First-principles data

[DFT (r2SCAN)] orthorhombic aluminum tetraoxycarbide (Al4CO4) (space group #36): bulk modulus = 138 GPa
[hybrid DFT (HSE06)] orthorhombic In2ScCl5 (space group #62): calculated band gap = 3.78 eV